Calculated properties

Within r2SCAN molecular dynamics, the recoil ejection of HfF from the surface of amorphous HfO2 slab, bare before O was replaced by 2 F at 10.0 per nm² (outward-normal kick to the whole HfF group incl. shared ligands, 3 Hf-O, 2 Hf-F and 1 F-Hf bonds to the surface, Hf 3.39 Å below the highest atom, 1.19 nm² cell, 0 K, one trajectory, 18.36 eV recoil, departing fragment = kicked atoms plus ligands that stayed on them, minus any that broke away) (remark: may be off, as the trajectory didn't conserve energy well; a learned potential made the glass) is found to have a decelerating force on the departing fragment at 129.86 fs of -1.03 eV/Å, a decelerating force on the departing fragment at 157.31 fs of 1.54 eV/Å, a decelerating force on the departing fragment at 187.69 fs of 0.22 eV/Å, a decelerating force on the departing fragment at 219.02 fs of 0.49 eV/Å, a decelerating force on the departing fragment at 255.69 fs of 0.17 eV/Å and a decelerating force on the departing fragment at 296.16 fs of -2.59 eV/Å.